Calculated properties

1. NH2NH adsorbed on Ru(10-15) precovered with 1.8 acac per nm², 1.69 nm² cell, acac: acetylacetonate: RPBE//rev-vdW-DF2 (remark: the same calculation in rev-vdW-DF2 missed its lab check on clean surfaces; the clean surface's cell may differ in width) E_ads − E_ads(clean surface), positive if weaker 0.28 eV